1. Pt2AuCu5 [I4/mmm], Co on the Cu site (Co_Cu) (next to 8 Cu and 4 Pt), 1 in 20: r²SCAN+rVV10 substitution energy E_sub 0.47 eV
2. Ru2PtGa4 [I4/mmm], neutral He interstitial (He_i), 28-atom cell: r²SCAN+SOC DOS near EF (about ±0.4 eV) 0.370 states/eV per atom
3. Sc3AlO [Pmmm]: GGA-PBEsol θD from elastic constants 494.5 K
4. Ba2MgF6 [I4/mmm], (100) surface plane, 4.0 Å film: r²SCAN VBM depth below vacuum 8.42 eV
5. Mo3SnS6Se2 [P3m1], neutral Se antisite on the Mo site (Se_Mo) (site 1 of 3), 36-atom cell, from the pure elements: SG4 (remark: doubtful: it includes the strain energy of another functional's geometry) formation energy 4.72 eV
6. CaLaPt4 [F-43m]: r²SCAN+rVV10 DOS near EF (about ±0.4 eV) 0.560 states/eV per atom
7. Pt2AuAg8 [C2/m], (100) surface, 21.0 Å film: r²SCAN work function 4.88 eV
8. Ir2InO6 [P-31m]: SevenNet-l3i5 (machine-learned potential) (remark: without LO-TO splitting) ω_max(Γ) 620 cm^-1
9. TiCrMnAl [F-43m], (110) surface plane, 4.2 Å film: optB86b-vdW+SOC (remark: doubtful) work function 4.42 eV
10. Ba2SrAg2 [P4/mbm], neutral Ba antisite on the Sr site (Ba_Sr), 30-atom cell, from the pure elements: SevenNet-l3i5 (machine-learned potential) formation energy -0.01 eV
11. CsRb2MgBr5 [Immm], Ca on the Rb site (Ca_Rb), 1 in 8: r²SCAN lattice constant a 5.240 Å, length of lattice vector b 8.013 Å, c-axis lattice parameter 16.13 Å, average distance from the dopant site to its 7 nearest neighbors 3.080 Å, change in average atomic volume 0.772 %
12. Pd2CuAl [I4/mmm]: WC DOS near EF (about ±0.2 eV) 0.243 states/eV per atom, average Fermi velocity 9.803 10⁵ m/s
13. Zn4Sn2SiGeN8 [Pm]: AM05 (remark: doubtful: it includes the strain energy of another functional's geometry) ΔHf -0.36 eV atom⁻¹
14. Mg14CrGa [P-6m2], neutral vacant Mg site (Va_Mg) (next to 12 Mg), 32-atom cell, from the pure elements: GGA-PBEsol formation energy 0.79 eV
15. cubic barium silicide, neutral vacant Si site (Va_Si), 48-atom cell, Ba-rich: r²SCAN+SOC (remark: doubtful: it includes the strain energy of another functional's geometry) formation energy 0.37 eV
16. Sb2Se2Te [R-3m], Pd substituting for Sb, 1 in 14: DFT-LDA (remark: doubtful) cell spin magnetic moment 0.004 Bohr magnetons, maximum site-projected spin moment 0.000 Bohr magnetons
17. SrMnNiGe2 [I-4m2], (100) surface plane, 4.1 Å film: HSE12s calculated E_gap 0.00 eV
18. Mg2Rh2Zn [P4/mbm], (101) surface, 13.2 Å film: HSE12s work function 3.80 eV
19. Sr5Ag3 [Fmmm], neutral Sr interstitial, 32-atom cell, Sr-rich: HSE (remark: doubtful: it includes the strain energy of another functional's geometry) formation energy 1.89 eV
20. In2PAs [P-6m2], (11-20) surface, 3.9 Å film: GGA-PBEsol (remark: doubtful) DOS near EF (about ±0.2 eV) 0.351 states/eV per atom
21. Mg4Rh2Ag3 [P-3m1]: GGA-PBEsol (remark: without LO-TO splitting) ω_max(Γ) 299 cm^-1
22. SrScP, (100) film, about 10 Å thick (on the ordered crystal's own axes), with Sn for the outermost Sc: EV93 work function 2.83 eV
23. Al4PAs3 [P3m1], (11-20) surface plane, 4.0 Å film: HSE VBM depth below vacuum 6.26 eV
24. chalcopyrite copper thiogallate, Ru on the Cu site (Ru_Cu), 1 in 10: r²SCAN+D3(BJ)-ATM cell spin magnetic moment 3 Bohr magnetons, maximum site-projected spin moment 1.853 Bohr magnetons